DFT results

crystal & space group & functional & remark & K_0 [GPa] \\
\hline
La4YCu5 & P4/mmm, tetragonal & PET-OMat-S (machine-learned potential) & - & 56 \\
BaZn2AlGe & I4mm, tetragonal & MACE-MPA-0 (machine-learned potential) & - & 49 \\
Pb2HgSnTe2Se2 & P2/m, monoclinic & PET-MAD-S 1.6 (machine-learned potential) & - & 44 \\
TaPd2Zn & P4/mmm, tetragonal & PET-OMat-S (machine-learned potential) & - & 169 \\
CoTeBr & Pmmn, orthorhombic & rVV10 & - & 36 \\
MgYRh4Sb2 & R-3m, rhombohedral & PBEsol & - & 131 \\
NiAuSn3 & P21/c, monoclinic & PBEsol & - & 87 \\
Ti3VC2Sb2 & P3m1 & PBEsol & - & 157 \\
Ba4Au3 & C2/m, monoclinic & PET-OMat-S (machine-learned potential) & - & 19 \\
BaMn2Bi2 & P21/m, monoclinic & PBEsol & not the ground state & 42 \\
Sc3Ru2Al & P4/mmm & PBEsol & - & 120 \\
LaPt4CuGa2 & R-3m & MACE-MPA-0 (machine-learned potential) & - & 126 \\